Computed values

With HSE06, we obtain for Cs2SrTe2 (space group Ibam) a volumetric mass density of 3.693 g/cm^3, a ⟨dNN⟩ of 3.452 Å, an a-axis lattice constant of 8.932 Å, a lattice parameter b of 15.14 Å, a lattice constant c of 8.095 Å and an average Sr-site bond length (4 nearest neighbors) of 3.210 Å.
Calculations on AuGaSe4Zn2 (space group Amm2) with r2SCAN yield a volumetric mass density of 6.152 g/cm^3, a ⟨dNN⟩ of 2.431 Å, an a-axis lattice constant of 4.093 Å, a lattice parameter b of 8.154 Å, a lattice constant c of 11.54 Å and an average Au-site bond length (4 nearest neighbors) of 2.544 Å.
With HSE06, we obtain for BAl2P2As (space group P3m1) a volumetric mass density of 3.068 g/cm^3, a ⟨dNN⟩ of 2.187 Å, an a-axis lattice constant of 3.684 Å, a lattice constant c of 18.57 Å and an average B-site bond length (4 nearest neighbors) of 2.170 Å.
Calculations on BaCu2Si (space group Pmmn) with r2SCAN yield a volumetric mass density of 5.750 g/cm^3, a ⟨dNN⟩ of 2.615 Å, an a-axis lattice constant of 4.198 Å, a lattice parameter b of 6.625 Å, a lattice constant c of 6.075 Å and an average Cu-site bond length (6 nearest neighbors) of 2.459 Å.
With PBEsol, we obtain for Mn8CoNi3Al4 (space group P-43m) (+0.8% uniaxial strain along [110]) (remark: doubtful) a volumetric mass density of 7.057 g/cm^3, a ⟨dNN⟩ of 2.455 Å, a shortest Co–neighbor distance in the first coordination shell of 2.445 Å, a longest Co–neighbour distance in the first coordination sphere of 2.466 Å and an avg. transverse strain εT of -0.285 %.
Calculations on CrP8W (space group C2) with r2SCAN yield a volumetric mass density of 5.132 g/cm^3, a ⟨dNN⟩ of 2.230 Å, an a-axis lattice constant of 5.262 Å, a lattice parameter b of 10.95 Å, a lattice constant c of 5.814 Å and a lattice angle β of the conventional cell of 110.9 °.
With HSE06, we obtain for CaH6OsSr (space group F-43m) a volumetric mass density of 5.251 g/cm^3, a ⟨dNN⟩ of 1.925 Å, an a-axis lattice constant of 7.428 Å and an average Os-site bond length (6 nearest neighbors) of 1.724 Å.
Calculations on Al7InN2P6 (space group Pmm2) with PBEsol yield a volumetric mass density of 2.987 g/cm^3, a ⟨dNN⟩ of 2.169 Å, an a-axis lattice constant of 3.686 Å, a lattice parameter b of 7.468 Å, a lattice constant c of 10.45 Å and an average P-site bond length (4 nearest neighbors) of 2.360 Å.